Q: What does TASK give for HfZr₂SiC₄ [P3m1]?
A: The electron effective mass is 0.54 m₀.

Task: estimate the r2SCAN+SOC result for Sc₂CoAl₄Ge₂ [I4/mmm] (-3.6% equibiaxial strain in (100), other strain components zero).
Answer: theoretical band gap E_g 0.00 eV

Q: What does PBEsol give for Mn₂Pd₃Al [P4mm] (opposite spins on successive (110) layers)?
A: The atomic volume is 14.3 A^3/atom.

Task: estimate the LDA result for HgS [P6₃/mmc] (remark: doubtful: it includes the strain energy of another functional's geometry).
Answer: relative energy E_rel (reference: P3221 structure) 179.1 meV atom⁻¹

Q: What does r2SCAN give for NbMo₅ [P-3m1]?
A: The atomic volume is 16.0 A^3/atom.

Q: What does r2SCAN+D3(BJ) give for WMo₃S₆Se₂ [Imm2]?
A: The theoretical band gap E_g is 0.80 eV.

Task: estimate the PET-MAD-S 1.6 (machine-learned potential) result for Hg2Zn3Te5 [R3m].
Answer: atomic volume 31.2 A^3/atom

Task: estimate the PET-MAD-S 1.6 (machine-learned potential) result for V₄ZrC₄ [I4/m].
Answer: Hill-averaged shear modulus G_H 118.2 GPa, Young's modulus E in the Hill approximation 297.0 GPa, elastic modulus C11 384.1 GPa, elastic modulus C12 86.12 GPa, elastic modulus C13 116.4 GPa and elastic modulus C33 427.7 GPa